DFT results

When BaBi4O6Br2 [I4/mmm] is calculated with optB86b-vdW, the DOS within ~0.4 eV of EF is 0.181 states/eV per atom.

When Ta5VPt2 [P-4m2] (ferromagnetic (100) planes stacked antiferromagnetically) is calculated with r2SCAN, the DOS within ~0.4 eV of EF is 0.886 states/eV per atom and the largest single-site spin moment (m_max) is 1.046 Bohr magnetons.

When ZrTi3Co2Ni2Ge4 [Pm] (at p = 4.5 GPa) is calculated with r2SCAN, the DOS within ~0.4 eV of EF is 0.675 states/eV per atom.

We ran PBEsol on RbMoTeO6 [P-31c] and found that its DOS within ~0.4 eV of EF is 0.170 states/eV per atom and its ΔE relative to the P312 configuration is -0.008 meV/atom.

When Ag3CuBr8 [R-3m] (at 1 GPa) is calculated with AM05, the DOS within ~0.4 eV of EF is 0.899 states/eV per atom.

We ran r2SCAN on triiron boride (Fe3B) [I-42m] (-1.5% biaxial strain parallel to (001)) and found that its DOS within ~0.4 eV of EF is 0.537 states/eV per atom, its near-EF spin polarization is -27.00 % and its largest single-site spin moment (m_max) is 2.373 Bohr magnetons.

We ran HSE06 on Zr2MnPt9 [P4/mmm] and found that its DOS within ~0.4 eV of EF is 0.381 states/eV per atom, its near-EF spin polarization is -6.46 % and its largest single-site spin moment (m_max) is 4.461 Bohr magnetons.

When ScPd2Sb [Fm-3m] is calculated with PBEsol+SOC, the DOS within ~0.4 eV of EF is 0.358 states/eV per atom.

When HfSnSe2Te2 [P3m1] (at p = 3 GPa) is calculated with MS2, the DOS within ~0.4 eV of EF is 0.260 states/eV per atom.

When SnSi5CGe5 [P3m1] is calculated with rSCAN, the DOS within ~0.4 eV of EF is 0.101 states/eV per atom.

When NbGeC2 [P3m1] (-1% biaxial strain in the (0001) plane) is calculated with r2SCAN, the DOS within ~0.4 eV of EF is 0.311 states/eV per atom, the E_strained − E_unstrained is 3.369 meV/atom and the mean in-plane stress (negative in compression) is -3.929 GPa.

We ran PBEsol on Ca8Ni3Pt [Pm] (-0.8% uniaxial strain along [001]) and found that its DOS within ~0.4 eV of EF is 0.728 states/eV per atom, its E_strained − E_unstrained is 0.243 meV/atom and its applied uniaxial stress (σ > 0 for tension) is -0.307 GPa.

We ran OFR2 on Ba6Mo3O14 [P3] and found that its DOS within ~0.4 eV of EF is 0.446 states/eV per atom, its near-EF spin polarization is 64.48 % and its largest single-site spin moment (m_max) is 0.620 Bohr magnetons.

We ran r2SCAN+D3(BJ) on C10H6Br2AgI4N2 [P-1] and found that its DOS within ~0.4 eV of EF is 0.113 states/eV per atom.

When Ba5Sr3Ca2Zn2 [I4mm] (I4mm ordered phase, 53% dissimilar pairs) is calculated with HSE06, the DOS within ~0.4 eV of EF is 1.051 states/eV per atom.

When MnFe8Co3Pd4 [P4mm] (on the lattice of MnFe8Co3Ni4) is calculated with PBEsol (remark: doubtful), the DOS within ~0.4 eV of EF is 1.193 states/eV per atom, the near-EF spin polarization is 10.17 % and the largest single-site spin moment (m_max) is 2.598 Bohr magnetons.

We ran rev-vdW-DF2 on InSb2Se4 [Cm] (ordered R3m structure) and found that its DOS within ~0.4 eV of EF is 0.376 states/eV per atom and its ΔE relative to the C2/m ordered structure (40% unlike pairs) is 19.22 meV/atom.

When cadmium nitride (Cd3N2) [C2/m] is calculated with PBEsol, the DOS within ~0.4 eV of EF is 0.090 states/eV per atom.

We ran LDA on Sr3LiPd3 [Cmcm] ([010], [100] shear strain component = +1.8%) and found that its DOS within ~0.4 eV of EF is 0.416 states/eV per atom.

When Hf4S6SeTe [P3m1] is calculated with HSE06, the DOS within ~0.4 eV of EF is 0.159 states/eV per atom.

We ran LDA on Ir2Co [C2/m] and found that its DOS within ~0.4 eV of EF is 1.316 states/eV per atom, its near-EF spin polarization is -2.49 % and its largest single-site spin moment (m_max) is 1.360 Bohr magnetons.

When Cu2Co2Al7 [C2/m] is calculated with LDA+SOC, the DOS within ~0.4 eV of EF is 0.346 states/eV per atom.

When URu2Si2 [I4/mmm] is calculated with HISS (remark: not the ground state), the DOS within ~0.4 eV of EF is 0.347 states/eV per atom and the largest single-site spin moment (m_max) is 1.931 Bohr magnetons. Measurements on it find an ordered moment of 0.03 μB (for U, approximate saturation moment).

We ran PBEsol on Co6Sn5Al [Cmmm] (+3.6% biaxial strain parallel to (010)) and found that its DOS within ~0.4 eV of EF is 0.681 states/eV per atom, its near-EF spin polarization is -29.38 %, its largest single-site spin moment (m_max) is 0.652 Bohr magnetons, its E_strained − E_unstrained is 14.58 meV/atom and its mean in-plane stress (negative in compression) is 4.487 GPa.